Computed values

r2SCAN+U predicts that FeS2O8 (P1, No. 1) has a S–O nearest-neighbor distance of 1.43 Å and a Fe–O nearest-neighbor distance of 1.93 Å.